Within harmonic transition-state theory on optB88-vdW//rev-vdW-DF2, the dissociation of adsorbed CH₃CH₂OH into adsorbed CH₂CH₂OH and H on Ru(0001) with 1.3 preadsorbed ethylbenzene molecules per nm² (1.59 nm² cell, PhEt: ethylbenzene) (remark: the same calculation in rev-vdW-DF2 missed its lab check on clean surfaces' barriers) is found to have a log10(kf/s⁻¹) at 200 °C of 3.7, a log10(kf/s⁻¹) at 300 °C of 5.2, a log10(kf/s⁻¹) at 400 °C of 6.3 and a log10 of the reverse rate constant in s⁻¹ at 300 °C, per site at unit coverages of 5.3. Within harmonic transition-state theory on r2SCAN+rVV10//rev-vdW-DF2, the elementary step HI(ads) + Br(ads) → HBr(ads) + I(ads) on Mo(110) (remark: the same calculation in rev-vdW-DF2 missed its lab check on barriers) is found to have a lg(kf/s⁻¹) at 200 °C, site-normalised, unit coverages of 10.7, a lg(kf/s⁻¹) at 300 °C, site-normalised, unit coverages of 11.0, a lg(kf/s⁻¹) at 400 °C, site-normalised, unit coverages of 11.2 and a log10 of the reverse rate constant in s⁻¹ at 300 °C, per site at unit coverages of 11.8. the reaction IrO(Cp)* → IrO* + (Cp)* on Ir(111) was studied in harmonic transition-state theory on RPBE//rev-vdW-DF2, where its log10(kf/s⁻¹) at 200 °C equals 7.5, its log10(kf/s⁻¹) at 300 °C equals 8.4, its log10(kf/s⁻¹) at 400 °C equals 9.1 and its log10 of the reverse rate constant in s⁻¹ at 300 °C, per site at unit coverages equals 2.4. the reaction Ti(N(CH3)2)2(HCl)(NH)* → Ti(N(CH3)2)2(NH)* + HCl* on N/Ti-terminated TiN(100) was studied in harmonic transition-state theory on RPBE//rev-vdW-DF2 (remark: only an estimate, as no saddle converged; a reactant or product has no intact minimum; further bonds break past the saddle), where its log10(kf/s⁻¹) at 200 °C equals 13.0, its log10(kf/s⁻¹) at 300 °C equals 13.1 and its log10(kf/s⁻¹) at 400 °C equals 13.1. Within harmonic transition-state theory on optB88-vdW//rev-vdW-DF2, the reaction SiI3N(C(CH3)(NCH3))(CH3)* → Me-amd* + SiI3* on Si-terminated IrSi(011) (axes b < a < c) (Me-amd: N,N'-dimethylacetamidinate) (remark: the same calculation in rev-vdW-DF2 missed its lab check on barriers; a lower, chelated state may have been missed; the path may rise further; a lower path, on which other bonds change too, may exist; only an estimate, as no saddle converged; further bonds break past the saddle) is found to have a log10(kf/s⁻¹) at 200 °C of 6.2, a log10(kf/s⁻¹) at 300 °C of 7.3 and a log10(kf/s⁻¹) at 400 °C of 8.1. Within harmonic transition-state theory on rev-vdW-DF2, loss of one I atom from adsorbed AlF₂I to the surface, forming AlF₂* and I*, on Al-terminated Al₃Ti(110) (remark: this method missed its lab check on barriers) is found to have a log10(kf/s⁻¹) at 200 °C of 10.2, a log10(kf/s⁻¹) at 300 °C of 10.6, a log10(kf/s⁻¹) at 400 °C of 11.0, a log10 of the reverse rate constant in s⁻¹ at 300 °C, per site at unit coverages of 11.9 and a log10 of the reactive sticking probability at 300 °C of 0.0. Within harmonic transition-state theory on optB88-vdW//rev-vdW-DF2, the reaction acac* + HI* → Hacac* + I* on Rh(111) (Hacac: acetylacetone (enol), acac: acetylacetonate) (remark: the same calculation in rev-vdW-DF2 missed its lab check on barriers; no saddle, as the path falls straight to the products) is found to have a lg(kf/s⁻¹) at 200 °C, site-normalised, unit coverages of 12.9, a lg(kf/s⁻¹) at 300 °C, site-normalised, unit coverages of 12.8, a lg(kf/s⁻¹) at 400 °C, site-normalised, unit coverages of 12.7 and a log10 of the reverse rate constant in s⁻¹ at 300 °C, per site at unit coverages of -0.5. Within harmonic transition-state theory on rev-vdW-DF2, the reaction SiClCH2CHCH2* → SiCH2CHCH2* + Cl* on Si-terminated NiSi2(111) (remark: this method missed its lab check on barriers) is found to have a log10(kf/s⁻¹) at 200 °C of 6.6, a log10(kf/s⁻¹) at 300 °C of 7.6, a log10(kf/s⁻¹) at 400 °C of 8.4 and a log10 of the reverse rate constant in s⁻¹ at 300 °C, per site at unit coverages of 7.1. the reaction Ta((CH3)3CN)(N(CH3)2)(NH)* → Ta((CH3)3CN)(HN(CH3)2)N* on N-terminated ε-TaN(10-11) was studied in harmonic transition-state theory on rev-vdW-DF2 (remark: this method missed its lab check on barriers), where its log10(kf/s⁻¹) at 200 °C equals -2.6, its log10(kf/s⁻¹) at 300 °C equals 0.1, its log10(kf/s⁻¹) at 400 °C equals 2.0 and its 300 °C reverse rate constant, log10(k/s⁻¹) equals 5.6. Within harmonic transition-state theory on optB88-vdW//rev-vdW-DF2, the reaction Mo(CH3NCH2)* → Mo* + CH3NCH2* on Si-terminated hexagonal MoSi2(10-11) (remark: the same calculation in rev-vdW-DF2 missed its lab check on barriers; the surface itself rearranges) is found to have a log10(kf/s⁻¹) at 200 °C of 2.1, a log10(kf/s⁻¹) at 300 °C of 3.9, a log10(kf/s⁻¹) at 400 °C of 5.1 and a log10 of the reverse rate constant in s⁻¹ at 300 °C, per site at unit coverages of 5.1. the reaction SiHI2* → SiHI* + I* on Si-terminated CoSi2(111) was studied in harmonic transition-state theory on RPBE//rev-vdW-DF2, where its log10(kf/s⁻¹) at 200 °C equals 11.9, its log10(kf/s⁻¹) at 300 °C equals 12.0, its log10(kf/s⁻¹) at 400 °C equals 12.1 and its log10 of the reverse rate constant in s⁻¹ at 300 °C, per site at unit coverages equals 7.9. Within harmonic transition-state theory on RPBE//rev-vdW-DF2, the Langmuir–Hinshelwood step Ta(CH₃CH(CH₂)CH₃)I4(ad) + H(ad) → TaI₄(ad) + CH₃CH(CH₃)CH₃(ad) on Al₃Ta(110) with Al termination is found to have a lg(kf/s⁻¹) at 200 °C, site-normalised, unit coverages of 9.3, a lg(kf/s⁻¹) at 300 °C, site-normalised, unit coverages of 10.0, a lg(kf/s⁻¹) at 400 °C, site-normalised, unit coverages of 10.5 and a log10 of the reverse rate constant in s⁻¹ at 300 °C, per site at unit coverages of -9.5. the reaction RhCl(CO)2* + H* → Rh(CO)2* + HCl* on Si-terminated MnP-type RhSi(011) (axes b < a < c) was studied in harmonic transition-state theory on r2SCAN+rVV10//rev-vdW-DF2 (remark: the same calculation in rev-vdW-DF2 missed its lab check on barriers), where its lg(kf/s⁻¹) at 200 °C, site-normalised, unit coverages equals -1.2, its lg(kf/s⁻¹) at 300 °C, site-normalised, unit coverages equals 1.6, its lg(kf/s⁻¹) at 400 °C, site-normalised, unit coverages equals 3.6 and its log10 of the reverse rate constant in s⁻¹ at 300 °C, per site at unit coverages equals 6.4. Within harmonic transition-state theory on optB88-vdW//rev-vdW-DF2, the reaction MoNI2* + H* → MoNI* + HI* on Mo/N-terminated β-Mo2N(001) (remark: the same calculation in rev-vdW-DF2 missed its lab check on barriers; only an estimate, as no saddle converged) is found to have a lg(kf/s⁻¹) at 200 °C, site-normalised, unit coverages of -8.0, a lg(kf/s⁻¹) at 300 °C, site-normalised, unit coverages of -4.4, a lg(kf/s⁻¹) at 400 °C, site-normalised, unit coverages of -1.8 and a log10 of the reverse rate constant in s⁻¹ at 300 °C, per site at unit coverages of 10.9.